| Compound | Space group | Case | Functional | Remark | Result |
|---|---|---|---|---|---|
| cubic Cu1 In1 | Pm-3m, #221 | - | RPBE | - | theoretical E<sub>gap</sub> 0.00 eV |
| rhombohedral Ag2 Al1 Cu2 | R3m, #160 | (0001)-plane biaxial strain: -1.6% | r2SCAN | - | near-Fermi-level density of states (DOS, window half-width ≈ 0.2 eV) 0.270 states/eV per atom |
| orthorhombic Cl2 Mg1 | Pnnm, #58 | - | PBEsol | - | bulk modulus B<sub>0</sub> 37 GPa |
| trigonal Li2 Mg1 O8 P2 Sr1 | P-3, #147 | - | revPBE+D3(BJ) | - | theoretical E<sub>gap</sub> 5.90 eV |
| cubic Rh4 Sc1 Y3 | Im-3m, #229 | - | PBE | - | min. optical phonon freq. at Γ (imag. as negative) 73.18 1/cm |
| trigonal La1 O3 Y1 | P3m1, #156 | [1-100] axis strained uniaxially by -1.5% | PBE0 | doubtful: the k-points may have missed a band edge, or a crossing of bands | theoretical E<sub>gap</sub> 6.32 eV |
| orthorhombic La3 O7 Ta1 | Cmmm, #65 | (001)-plane biaxial strain: +0.5% | MACE-MPA-0 (machine-learned potential) | - | average volume per atom 15.7 Å^3/atom |
| 3R-WS<sub>2</sub> | R3m, #160 | (0001)-plane biaxial strain: -3.6% | MS2 | - | conduction-band effective mass 0.43 m_0 |